Computed values

Compound	System	Theory	Remark	Result
hydroxylated monoclinic HfO2(-111) slab with a terminal OH density of 2.3 nm⁻² and a bridging OH density of 2.3 nm⁻²	reaction Ru(EtCp)2 → Ru(EtCp)* + EtCp* (Ru(EtCp)2 = bis(ethylcyclopentadienyl)ruthenium), 1.31 nm² cell, gas at 10 Pa	transition-state theory on rev-vdW-DF2//r2SCAN+rVV10	this method missed its lab check on sticking probabilities; with estimated vibrations	log10 of the rate constant of the reaction from the adsorbed state in s⁻¹ (250 °C) -11.5
pristine TiN(100)	reaction [C5H4N]* + Mo(cht)(CO)3 → [C5H4N]Mo(cht)(CO)2* + CO (Mo(cht)(CO)3 = tricarbonyl(cycloheptatriene)molybdenum) at a full inhibitor layer of pyridine (bound by pyridine → C5H4N* + ½ H2; 4.5 per nm²), less one molecule per cell,, 1.78 nm² cell, gas at 10 Pa	transition-state theory on r2SCAN+rVV10	not checked against measurements; a spectator ligand has slipped on or left its metal; its electronic state is in doubt; with estimated vibrations	log10 of the net rate per site in s⁻¹, ignoring competing reactions (150 °C) -28.7; log10 of the net rate per site in s⁻¹, ignoring competing reactions (250 °C) -23.8; log10 of the net rate per site in s⁻¹, ignoring competing reactions (350 °C) -20.5
bare Ru(0001)	reaction Ru(acac)3 → C15H20O6Ru* + H* (by C-H scission; Ru(acac)3 = tris(acetylacetonato)ruthenium) at a full inhibitor layer of butanethiol (bound by BuSH → C4H9S* + ½ H2; 5.7 per nm²), less one molecule per cell,, 1.57 nm² cell, gas at 10 Pa	transition-state theory on r2SCAN+rVV10	not checked against measurements; a product has no bond to the surface, and might desorb; assumes that the H is carried off; with estimated vibrations	log10 of the net rate per site in s⁻¹, ignoring competing reactions (150 °C) -14.3; log10 of the net rate per site in s⁻¹, ignoring competing reactions (250 °C) -12.9; log10 of the net rate per site in s⁻¹, ignoring competing reactions (350 °C) -11.9
clean Cu(100) surface	bis(ethylcyclopentadienyl)ruthenium adsorbed on a full inhibitor layer of (dimethylamino)trimethylsilane (bound by SiMe3(NMe2) → SiC5H14N* + ½ H2; 2.0 per nm²), less one molecule per cell,, 1.01 nm² cell, gas at 10 Pa	transition-state theory on r2SCAN+rVV10	not checked against measurements; crowded by its periodic images; with estimated vibrations	log10 of the equilibrium fractional coverage by the intact molecule, ignoring reactions (250 °C) -4.3
clean W(110) surface	reaction Hf(NMe2)4 → Hf(NMe2)3* + NMe2* (Hf(NMe2)4 = tetrakis(dimethylamido)hafnium) at a full inhibitor layer of butyltrihydroxysilane (bound by Si(nBu)(OH)3 → SiC4H11O3* + ½ H2; 5.4 per nm²), 1.48 nm² cell, gas at 10 Pa	transition-state theory on optB88-vdW//r2SCAN+rVV10	not checked against measurements; a surface atom is drawn up, over an unknown barrier; from a constrained structure, not a true saddle; its electronic state is in doubt; with estimated vibrations	log10 of the rate constant of the reaction from the adsorbed state in s⁻¹ (250 °C) -114.8
methylated a-SiO2 (SiOCH model) with 2.8 Si-CH3 and 1.4 OH per nm²	reaction O-H* + Ir(MeCp)(chd) → O-Ir(MeCp)(chd·H)* (Ir(MeCp)(chd) = (1,3-cyclohexadiene)(methylcyclopentadienyl)iridium) at a full inhibitor layer of (dimethylamino)trimethylsilane (bound by SiMe3(NMe2) + H* → SiC3H9* + C2H7N; 0.7 per nm²), 1.45 nm² cell	r2SCAN+rVV10	one patch of a glass that a learned potential made; the slab may have a lower form	reacting H-C distance at the transition state 1.15 Å; reacting Ir-O distance at the transition state 2.74 Å; reacting O-H distance at the transition state 1.85 Å; reacting Ir-C distance at the transition state 2.54 Å